Ac2Cu (C2/m) by the Boltzmann equation for a metal (on r²SCAN's electron-phonon coupling, with PBEsol's spin-orbit correction) => electron MFP at 300 K (r²SCAN, incl. SOC correction if any) 1.8 nm, r2SCAN electron-phonon resistivity at 300 K, SOC-corrected where applicable 132.97 μΩ·cm, line resistivity at 8 nm linewidth and 300 K (square cross-section, r2SCAN with any spin-orbit coupling correction) 104.1 μΩ·cm, electron Drude lifetime τD at T = 300 K from r2SCAN, with spin–orbit correction if any 5.0 fs, ratio of the largest to the smallest principal resistivity 1.97, ρph(300 K) along the most conductive axis 90.19 μΩ·cm
MnPtAl (P63/mmc) by DFT (r2SCAN) => bulk modulus B0 153 GPa
(101)-oriented Ni4Sr3Li3N4 surface (Immm) by DFT (r2SCAN) => surface energy σ 0.86 J m⁻²
Pt7AgSb2 (I4/mmm) by DFT (r2SCAN) => D_calc 15.97 g/cc, formation energy ΔEcp relative to the most competing phases 26 meV per atom, cohesion energy 4.97 eV per atom, D(EF) 0.47 per eV per atom
CoYSi2 (Cmcm) by DFT (r2SCAN) => blueshift of the highest-frequency Raman-active mode under 1% linear compression 23.0 cm^-1
HfW2O8 (hafnium tungstate) (C2/c) by Boltzmann equation in r²SCAN+rVV10 => proportion of κL due to wave-like phonon tunnelling at 300 K (Boltzmann equation, r2SCAN) 14.00 %, max/min LTC anisotropy at 300 K (DFT-r2SCAN + BTE) 1.30, lattice thermal conductivity along the least conductive direction at 300 K (BTE, r2SCAN) 2.56 W/m-K, average phonon broadening relative to mode frequency at 300 K from the BTE with the r2SCAN functional 2.16 %, isotropically averaged lattice contribution to the thermal conductivity at 300 K (vdW-corrected r2SCAN) 2.96 W/m-K
TbLiSb2 (P4/nmm) by r²SCAN, with independent particles => optical constant k of the film at 193 nm 2.28, index of refraction of the film at 193 nm 1.28, thickness for OD 3 at 193 nm 48 nm
V3NaO7 (Pmmn) by hybrid DFT (HSE06) => calculated energy band gap 2.37 eV
Sb3Te2 (P-3m1), wavelength: 633, thickness: 10 by r²SCAN+rVV10 (remark: only rough, in a semimetal) => second-highest principal plasma energy divided by the highest 1
defect chalcopyrite zinc indium selenide by DFT (r2SCAN) => modulus of rigidity 19 GPa, elastic modulus 49 GPa
Sr5As3Cl (P63/mcm) by hybrid DFT (HSE06) => calculated smallest direct band-gap energy Eg,dir 1.17 eV
(101)-oriented V5C2 surface (P-1) by DFT (r2SCAN) => electron work function 3.45 eV
GaSc3C (Pm-3m) by r²SCAN, Reuss's bound at 300 K => BR (300 K, r2SCAN) 103.9 GPa
Cu4O9P2 (Pnma) by r²SCAN+U => E_form -1.64 eV per atom
Sr(NO3)2 (Pa-3), (221) surface by DFT (r2SCAN) => surface energy σ 0.33 J m⁻²
B19 RhMo by DFT (r2SCAN) => modulus of rigidity 138 GPa, elastic modulus 357 GPa
Dy2Ru3Ga9 (Cmcm) by r²SCAN, with independent particles => optical constant k of the film at 365 nm 2.71, index of refraction of the film at 365 nm 3.27
PbSb2O6-type SrSb2O6 (P-31m) by r²SCANh => E_form -2.08 eV per atom
Pb3B2O6 (C2/m) by DFT (r2SCAN) => net magnetic moment μ 0.00 μB/atom
Cs3Nd(PO4)2 (P-3m1), (0001) surface by DFT (r2SCAN) (remark: may be polar) => surface energy σ 0.68 J m⁻²
RaAl2O4 (P6322) by DFT (r2SCAN) => bulk modulus B0 93 GPa
Cu3NaS3 (R-3) by DFT (r2SCAN) => modulus of rigidity 19 GPa, elastic modulus 49 GPa
CdBe2Se3 (Cc) by perturbation theory (r²SCAN) => electronic dielectric constant supplied to AMSET 6.0
(001)-oriented CdGeAsP surface (I212121) by DFT (r2SCAN) (remark: may be polar) => surface energy σ 0.78 J m⁻²
NbCuCs2Te4 (Fddd) by hybrid DFT (HSE06) => calculated energy band gap 1.39 eV
Bi2YO4I (P4/mmm) by hybrid DFT (HSE06) => calculated smallest direct band-gap energy Eg,dir 2.81 eV
Ruddlesden-Popper ZrBa2O4 (I4/mmm) by strained cells' stresses (r²SCAN) => AMSET input longitudinal modulus 196 GPa
MgCu2GeTe4 (I-42m) by r²SCAN, from the elastic constants => longitudinal sound velocity vl (polycrystalline average) 3.84 km s⁻¹, S-wave velocity VS of the polycrystalline aggregate 2.01 km s⁻¹, θD from the elastic constants Cij 217 K
Hf4SrS8 (C2/m) by r²SCAN+rVV10 => net magnetic moment μ 0.00 μB/atom
ordered ZnGe0.5Si0.5As2 (I-4) by Boltzmann equation in the hybrid HSE06 => κC/(κP + κC) at 300 K (phonon BTE, HSE06) 1.00 %, HSE06 Boltzmann-transport lattice thermal conductivity anisotropy (highest/lowest direction) at 300 K 1.01, lattice thermal conductivity along the least conductive direction at 300 K (BTE, HSE06) 19.16 W/m-K, HSE06-BTE average phonon linewidth normalized by frequency at 300 K 0.50 %, κl,avg (HSE06, T = 300 K) 19.22 W/m-K
ordered Ta0.5Nb0.5CuAl (Amm2) by DFT (r2SCAN) => modulus of rigidity 107 GPa, elastic modulus 267 GPa
anti-Th3P4-type Bi3La4 by DFT-PBEsol => full-QHA αV/3 at 300 K (PBEsol) 12.3 10⁻⁶/K, absolute ratio of negative- to positive-Grüneisen mode contributions to thermal expansion at 300 K (PBEsol) 0.00 %